DFT results

| crystal | symmetry | case | method | one-dimensional root mean square displacement of strontium atoms at 298 K (PBEsol) [angstrom] |
|---|---|---|---|---|
| trigonal SrCdBiH | No. 164 | element: Sr | PBEsol, harmonic | 0.158 |